First-principles data

Calculations on the band of the O-H stretch of hydrogen-bonded OH bonded to Si (the higher in wavenumber of 2 such; one mode per cell) at the reacting site after the step O-HfCl3* + HCOOH → O-HfCl2(O2CH)* + HCl (earlier: HfCl4 binds at O-H and loses Cl as HCl) on SiO₂(101) (α-cristobalite, 4.9 single silanols/nm²) (1.6 nm² cell) with PBEsol (remark: another conformer than in r2SCAN+rVV10; the product may have lower forms) yield an average length of the stretching bonds of 0.984 angstrom.